Calculated properties

ScBr$_3$ adsorbed on the Al/Sc-terminated (111) surface of Al$_3$Sc precovered with Al at 16.4 nm⁻², 1.16 nm² of surface per periodic cell by rev-vdW-DF2 (remark: the surface itself rearranges) → shortest Sc–Al bond length between adsorbate and surface 2.88 Å, shortest Br–Al bond length between adsorbate and surface 2.48 Å, maximum Sc–Br bond distance in the adsorbate 2.71 Å